{"formula": "bare Cu(111) surface", "case": "ordered monolayer of the phosphonic acid C18H39O3P (R-PO(OH)2 → RPO3H* + ½ H2, R = octadecyl)", "xc": "BEEF-vdW on rev-vdW-DF2 geometries", "remark": "not checked against measurements; a small difference, which magnifies errors", "energy change per molecule added on taking the packing density from 3.64 to 4.55 per nm² (negative if energy is released) [eV]": -1.5, "energy change per molecule added on taking the packing density from 4.55 to 5.21 per nm² (negative if energy is released) [eV]": -1.1}
{"formula": "gas-phase negative ion formation via e⁻ + SnOF2 → SnF2 + O⁻", "xc": "B2GP-PLYP-D3(BJ)//ωB97X-D3(BJ)", "remark": "not checked against measurements", "thermodynamic threshold energy at 0 K [eV]": 0.51}
{"formula": "CHNH2(ads) on Mo(110)", "xc": "rev-vdW-DF2", "q_ads (Bader) [e]": -0.66, "ΔΦ upon adsorption (1 adsorbate per 1.12 nm²) [eV]": -0.64, "top harmonic vibrational frequency of the adsorbed species [cm^-1]": 3429}
{"formula": "polar orthorhombic (Pca21) ZrO2 with Nd on 6.25% of the cation sites and compensating vacancies on 1.56% of the O sites", "case": "(111) film at 0% biaxial strain, one quasi-random Zr30Nd2O63 cell", "xc": "DFT (LDA)", "remark": "not checked against measurements", "one third of the trace of the static dielectric tensor at fixed strain": 25.5, "low-frequency dielectric constant along the growth direction at constant strain": 25.6, "tr(ε_∞)/3": 5.43, "ε_11^S (static, a = long axis)": 21.5, "static relative permittivity ε_r along the b axis at constant strain": 27.0, "κ along the polar axis c (static, fixed strain)": 28.2}
{"formula": "β-Si3N4(0001) with 6.0 NH2 and 6.0 NH per nm²", "case": "etch step (*N)2(*NH)Si(NH2) + H2O(g) → (*N)2Si(NH2)(OH)···*NH2 (H2O adding across the Si-N back bond (to *NH)), 1.50 nm² cell", "xc": "transition-state theory on RPBE//r2SCAN+rVV10", "remark": "r2SCAN+rVV10 missed its lab check on barriers", "log10 of the rate in s⁻¹ at which a free site reacts over the barrier with the gas at 1 Torr, 25 °C": -35.1, "log10 of the rate in s⁻¹ at which a free site reacts over the barrier with the gas at 1 Torr, 250 °C": -19.3, "log10 of the rate in s⁻¹ at which a free site reacts over the barrier with the gas at 1 Torr, 600 °C": -10.8}
{"formula": "Cl-covered Si(001)-2×1, strained by +1.5% in its plane", "case": "reaction SiCl2(g) + Cl* → SiCl3* (insertion in a surface bond) at a surface Si atom, 2.44 nm² cell", "xc": "transition-state theory on HSE06-D3(BJ)//r2SCAN+rVV10", "remark": "not checked against measurements", "log10(k/s⁻¹) from the adsorbed state at 800 °C": 10.1, "log10(k/s⁻¹) from the adsorbed state at 1000 °C": 10.4}
{"formula": "amorphous oxide with a metal composition of In:Ga:Zn = 5:1:6", "case": "In atom (bonded to 6 O; to 5 O without the defect; 3.78 Å from the defect) at an O vacancy holding one H (charge -1; as H on metal; the missing O was bonded to 3 In; nearest metals In at 1.9 Å, In at 2.2 Å, In at 2.4 Å, In at 2.5 Å and Ga at 3.6 Å)", "xc": "DFT-r2SCAN", "remark": "such values missed their lab check, which had only other elements; a learned potential made the glass; it may ionize in a larger cell; metals trap two of the electrons, and in HSE06 such forms are almost never as stable as charge +1; includes a lasting rearrangement of the glass", "QCC C_Q for In-115 [MHz]": -125, "quadrupolar asymmetry parameter η_Q": 0.86}
{"formula": "Cr-doped rocksalt AlN with 33.3% of the cation sites substituted", "case": "fully relaxed, single Al32Cr16N48 SQS", "xc": "HSE06 on r2SCAN+rVV10 geometries", "remark": "not checked against measurements; an electronic state is unsure", "ΔE_v relative to wurtzite (anion alignment) [eV]": -1.26, "conduction band minimum relative to that of the wurtzite phase, anion-aligned [eV]": 0.31}
{"formula": "insertion reaction ScCl3 + SiH2 → Sc(SiH2Cl)Cl2 in the gas phase", "xc": "PW6B95-D3(BJ)//ωB97X-D3(BJ)", "remark": "the same calculation in ωB97M-V missed its lab check on transition metals' reaction enthalpies; the bond is only partly broken in the product", "H(products) − H(reactants) at 298 K [kJ/mol]": -171.6}
{"formula": "O + Cl⁺ dissociation channel of gas-phase ClO⁺", "xc": "ωB97M-V//ωB97X-D3(BJ)", "remark": "not checked against measurements", "ΔE_diss(0 K) [eV]": 4.95}
{"formula": "H2 adsorbed on bare bixbyite Y2O3(111)", "case": "coverage 0.52 per nm², intact", "xc": "r2SCAN+rVV10", "adsorbate net charge from Bader analysis [e]": -0.01, "vacuum level shift upon adsorption [eV]": -0.03}
{"formula": "electron-impact ion-pair formation from gas-phase AsH2I giving AsH2⁺ and I⁻", "xc": "B2GP-PLYP-D3(BJ)//ωB97X-D3(BJ)", "remark": "not checked against measurements", "thermodynamic threshold energy at 0 K [eV]": 8.46}
{"formula": "fluorinated monoclinic HfO2(-111) surface (18.3 F/nm²)", "case": "surface Hf atom (bonded to 3 O and 4 F, and to F of the adsorbate; 2.2 Å below the adsorbate-free surface's top heavy atom) beside reacted F2 (split into 2 × F (on Hf)), areal coverage of 0.76 per square nanometer", "xc": "PBEsol ΔSCF on r2SCAN+rVV10 geometries", "remark": "its lab check passed, but had no case like this; the surface is metastable, as it has a lower form; its calibration, in a metal, may not carry over; other products may be lower; less sure for a transition metal in a compound", "Hf 4f7/2 BE (vs. E_vac of the adsorbate-free surface, one-point calibration to experiment) [eV]": 24.45}
{"formula": "chlorine loss from adsorbed SiBrCl2 (SiBrCl2* → SiBrCl* + Cl*) on the Si/Ti-terminated C54-TiSi2(131) slab with bulk axes a < b < c", "xc": "harmonic transition-state theory on rev-vdW-DF2", "remark": "this method missed its lab check on barriers", "lg(k_fwd/s⁻¹) at 200 °C": 10.7, "lg(k_fwd/s⁻¹) at 300 °C": 11.0, "lg(k_fwd/s⁻¹) at 400 °C": 11.3, "base-10 logarithm of the per-site reverse rate constant in s⁻¹ at 300 °C and unit coverages": 0.8}
{"formula": "dissociation of adsorbed OH into H and O adatoms on Si-terminated PtSi(011) (lattice constants b < a < c)", "xc": "harmonic transition-state theory on r2SCAN+rVV10//rev-vdW-DF2", "remark": "the same calculation in rev-vdW-DF2 missed its lab check on barriers; the surface itself rearranges", "base-10 logarithm of the per-site reverse rate constant in s⁻¹ at 300 °C and unit coverages": 2.0}
{"formula": "amorphous oxide with a metal composition of In:Ga:Zn = 1:2:1", "case": "O atom (bonded to 3 Ga; 3.82 Å from the defect) at interstitial H (charge -1; as a hydroxyl; nearest metals Ga at 2.4 Å, Zn at 2.5 Å, Zn at 2.5 Å, In at 2.6 Å and Ga at 2.8 Å)", "xc": "LAK on r2SCAN geometries", "remark": "such values missed their lab check; a learned potential made the glass; metals trap two of the electrons, and in HSE06 such forms are almost never as stable as charge +1", "nuclear quadrupole coupling constant C_Q of ¹⁷O [MHz]": 4.76}